Calculated properties

SbSe2 (space group Cmc2_1, No. 36); r2SCAN's bands fitted to HSE06's (with spin-orbit coupling); bandgap of the input band structure (HSE06 with SOC): 0.70 eV
silver indium tin selenide AgInSnSe4 (space group I-4, No. 82); r2SCAN's bands fitted to HSE06's (with spin-orbit coupling); bandgap of the input band structure (HSE06 with SOC): 1.49 eV
Zn2Cd2Te3S (space group C2, No. 5); r2SCAN's bands fitted to HSE06's (with spin-orbit coupling); bandgap of the input band structure (HSE06 with SOC): 1.62 eV
Sr2CeO4 (distrontium cerate) (space group Pbam, No. 55); r2SCAN's bands fitted to HSE06's (with spin-orbit coupling); bandgap of the input band structure (HSE06 with SOC): 4.04 eV
B2CS (space group I-42d, No. 122); r2SCAN's bands fitted to HSE06's (with spin-orbit coupling); bandgap of the input band structure (HSE06 with SOC): 2.20 eV
Al2Cu2Te3Se (space group C2, No. 5); r2SCAN's bands fitted to HSE06's (with spin-orbit coupling); bandgap of the input band structure (HSE06 with SOC): 1.91 eV
olivine-type Ca2SiSe4; r2SCAN's bands fitted to HSE06's (with spin-orbit coupling); bandgap of the input band structure (HSE06 with SOC): 3.42 eV
Sn2SeS (space group P2_1/c, No. 14), temperature: 600, bands: hse06, carriers: holes, doping: 19; r2SCAN's bands fitted to HSE06's (with spin-orbit coupling); bandgap of the input band structure (HSE06 with SOC): 1.10 eV
aluminum bismuth arsenide Al4Bi3As (space group P-43m, No. 215); r2SCAN's bands fitted to HSE06's (with spin-orbit coupling); bandgap of the input band structure (HSE06 with SOC): 0.09 eV
lutetium uranium oxide Lu2UO6 (space group P2/c, No. 13), temperature: 900, bands: hse06, carriers: electrons, doping: 19; r2SCAN's bands fitted to HSE06's (with spin-orbit coupling); bandgap of the input band structure (HSE06 with SOC): 2.73 eV
yttrium gold antimonide Y3Au3Sb4 (space group I-43d, No. 220); r2SCAN's bands fitted to HSE06's (with spin-orbit coupling); bandgap of the input band structure (HSE06 with SOC): 0.87 eV
CuAl5S8 (space group F-43m); r2SCAN's bands fitted to HSE06's (with spin-orbit coupling); bandgap of the input band structure (HSE06 with SOC): 2.48 eV
ZnTe (space group F-43m), temperature: 900, bands: hse06, carriers: electrons, doping: 19; r2SCAN's bands fitted to HSE06's (with spin-orbit coupling); bandgap of the input band structure (HSE06 with SOC): 2.02 eV
copper beryllium tin sulfide Cu2BeSnS4 (space group I-4, No. 82), temperature: 600, bands: hse06, carriers: holes, doping: 19; r2SCAN's bands fitted to HSE06's (with spin-orbit coupling); bandgap of the input band structure (HSE06 with SOC): 1.75 eV
K8As2Te (space group R-3m, No. 166), temperature: 600, bands: hse06, carriers: electrons, doping: 19; r2SCAN's bands fitted to HSE06's (with spin-orbit coupling); bandgap of the input band structure (HSE06 with SOC): 0.95 eV
Zn2AsI (space group I-42d, No. 122); r2SCAN's bands fitted to HSE06's (with spin-orbit coupling); bandgap of the input band structure (HSE06 with SOC): 2.06 eV
gold scandium sulfide AuScS2 (space group R-3m, No. 166); r2SCAN's bands fitted to HSE06's (with spin-orbit coupling); bandgap of the input band structure (HSE06 with SOC): 2.00 eV
In2Ag2GeS6 (space group Cc, No. 9); r2SCAN's bands fitted to HSE06's (with spin-orbit coupling); bandgap of the input band structure (HSE06 with SOC): 2.06 eV
TaBO4 (space group I41/amd); r2SCAN's bands fitted to HSE06's (with spin-orbit coupling); bandgap of the input band structure (HSE06 with SOC): 5.25 eV
Sr3SbBO3 (space group P6_3/mmc, No. 194); r2SCAN's bands fitted to HSE06's (with spin-orbit coupling); bandgap of the input band structure (HSE06 with SOC): 2.78 eV
Cd3Te2Se (space group Cc), temperature: 600, bands: hse06, carriers: holes, doping: 19; r2SCAN's bands fitted to HSE06's (with spin-orbit coupling); bandgap of the input band structure (HSE06 with SOC): 1.23 eV
barium titanium oxide Ba4TiO6 (space group R-3c, No. 167); r2SCAN's bands fitted to HSE06's (with spin-orbit coupling); bandgap of the input band structure (HSE06 with SOC): 4.14 eV
half-Heusler AlLiSi; r2SCAN's bands fitted to HSE06's (with spin-orbit coupling); bandgap of the input band structure (HSE06 with SOC): 0.47 eV
magnesium mercury telluride MgHgTe2 (space group R3m, No. 160); r2SCAN's bands fitted to HSE06's (with spin-orbit coupling); bandgap of the input band structure (HSE06 with SOC): 0.70 eV
Ge2SiS6 (space group C2/c, No. 15); r2SCAN's bands fitted to HSE06's (with spin-orbit coupling); bandgap of the input band structure (HSE06 with SOC): 2.88 eV
silver indium aluminum selenide Ag2InAlSe4 (space group I-4, No. 82), temperature: 600, bands: hse06, carriers: holes, doping: 19; r2SCAN's bands fitted to HSE06's (with spin-orbit coupling); bandgap of the input band structure (HSE06 with SOC): 1.57 eV
defect chalcopyrite cadmium thiogallate; r2SCAN's bands fitted to HSE06's (with spin-orbit coupling); bandgap of the input band structure (HSE06 with SOC): 3.24 eV
CdLaAsO (space group P4/nmm, No. 129), temperature: 300, bands: hse06, carriers: holes, doping: 19; r2SCAN's bands fitted to HSE06's (with spin-orbit coupling); bandgap of the input band structure (HSE06 with SOC): 1.75 eV